First-principles data

According to RPBE//rev-vdW-DF2, Al3Ti(110)-Al surface carrying an atomic Br adlayer (lateral cell area: 1.4 nm²) (remark: not checked against measurements; the surface itself rearranges; may be far too high, as forms that rebuild the surface were set aside) has a ΔEf per adsorbate at 8.6 nm^-2 vs. Br2(g), mean of -1.34 eV and a ΔEf per adsorbate at 10.0 nm^-2 vs. Br2(g), mean of -1.16 eV. At the RPBE//rev-vdW-DF2 level, Al3Ta(110)-Al surface carrying an atomic O adlayer (lateral cell area: 1.4 nm²) (remark: not checked against measurements; the surface itself rearranges; lies above a mixture of thinner and denser layers in rev-vdW-DF2) shows a ΔEf per adsorbate at 12.9 nm^-2 vs. O2(g), mean of -3.56 eV. At the RPBE//rev-vdW-DF2 level, CH3CH(CH3)O adlayer/C49-TiSi2(021) (Si-terminated, a < c < b) (lateral cell area: 1.36 nm²) (remark: not checked against measurements; a forced packing, past saturation; lies above a mixture of thinner and denser layers in rev-vdW-DF2) shows an adlayer formation energy per adsorbate at 6.6 nm⁻², from CH4(g), H2O(g) and H2(g) of 3.49 eV. According to optB88-vdW//rev-vdW-DF2, surface-bound CH on the mixed Al/Sc-terminated (111) plane of Al3Sc (lateral cell area: 1.16 nm²) (remark: not checked against measurements) has an average formation energy per adsorbate at a coverage of 0.9 nm⁻², relative to gas-phase CH4 and H2 of 1.26 eV and an average formation energy per adsorbate at a coverage of 3.4 nm⁻², relative to gas-phase CH4 and H2 of 1.06 eV. According to r2SCAN+rVV10//rev-vdW-DF2, an adlayer of SiH3 on Si-terminated NbSi2(10-12) (1.53 nm² cell) (remark: not checked against measurements; the surface itself rearranges; at best metastable in rev-vdW-DF2) has an average formation energy per adsorbate at a coverage of 8.5 nm⁻², relative to gas-phase SiH4 and H2 of -0.43 eV. According to RPBE//rev-vdW-DF2, adsorbed HCOO on the (211) surface of rhodium (lateral cell area: 1.07 nm²) has an adlayer formation energy per adsorbate at 0.9 nm⁻², from H2O(g), CH4(g) and H2(g) of 1.43 eV, an adlayer formation energy per adsorbate at 2.8 nm⁻², from H2O(g), CH4(g) and H2(g) of 1.48 eV, an adlayer formation energy per adsorbate at 3.7 nm⁻², from H2O(g), CH4(g) and H2(g) of 1.65 eV, an adlayer formation energy per adsorbate at 4.7 nm⁻², from H2O(g), CH4(g) and H2(g) of 1.75 eV, an adlayer formation energy per adsorbate at 5.6 nm⁻², from H2O(g), CH4(g) and H2(g) of 1.83 eV and an adlayer formation energy per adsorbate at 6.6 nm⁻², from H2O(g), CH4(g) and H2(g) of 2.14 eV. According to optB88-vdW//rev-vdW-DF2, an adlayer of BH on Co(0001) (0.85 nm² cell) (remark: not checked against measurements) has an average formation energy per adsorbate at a coverage of 21.2 nm⁻², relative to gas-phase BH3 and H2 of -1.16 eV and an average formation energy per adsorbate at a coverage of 23.5 nm⁻², relative to gas-phase BH3 and H2 of -1.04 eV. At the r2SCAN+rVV10//rev-vdW-DF2 level, an overlayer of NH on the N-terminated (10-11) surface of ε-TaN (lateral cell area: 1.12 nm²) (remark: not checked against measurements; the surface itself rearranges; a forced packing, past saturation; lies above a mixture of thinner and denser layers in rev-vdW-DF2) shows an average formation energy per adsorbate at a coverage of 14.3 nm⁻², relative to gas-phase NH3 and H2 of 0.37 eV. At the r2SCAN+rVV10//rev-vdW-DF2 level, P adlayer on the Cu(111) surface (lateral cell area: 0.9 nm²) shows an average formation energy per adsorbate at a coverage of 15.5 nm⁻², relative to gas-phase PH3 and H2 of -0.52 eV. According to optB88-vdW//rev-vdW-DF2, an adlayer of RuCp on Ru(0001) (lateral cell area: 1.02 nm²) (remark: not checked against measurements) has an integral formation energy per adsorbate at 1.0 nm⁻², Ru(s)/CH4(g)/H2(g) references of 4.89 eV, an integral formation energy per adsorbate at 2.0 nm⁻², Ru(s)/CH4(g)/H2(g) references of 4.97 eV, an integral formation energy per adsorbate at 2.9 nm⁻², Ru(s)/CH4(g)/H2(g) references of 4.94 eV and an integral formation energy per adsorbate at 3.9 nm⁻², Ru(s)/CH4(g)/H2(g) references of 5.04 eV. At the rev-vdW-DF2 level, an adlayer of CH3O on Si-terminated PtSi(011) (axes b < a < c) (lateral cell area: 1.58 nm²) (remark: not checked against measurements; the surface itself rearranges; at best metastable in rev-vdW-DF2; may be far too high, as forms that rebuild the surface were set aside) shows an adlayer formation energy per adsorbate at 8.9 nm⁻², from CH4(g), H2O(g) and H2(g) of 0.18 eV. At the RPBE//rev-vdW-DF2 level, an adlayer of acac on the Al/Co-terminated CoAl(110) surface (1.6 nm² cell, acac: acetylacetonate) (remark: not checked against measurements; at best metastable in rev-vdW-DF2) shows an adlayer formation energy per adsorbate at 2.5 nm⁻², from CH4(g), H2O(g) and H2(g) of 6.42 eV.